Calculated properties

Calculations on an Al0.625Ga0.375As/Cd0.0625Mg0.9375S heterostructure, (110) orientation, at the in-plane lattice constant of GaAs with HSE06 with spin–orbit coupling (remark: this method failed a lab check: barrier for electrons) yield an E_c(second layer) - E_c(first layer) of -0.011 eV.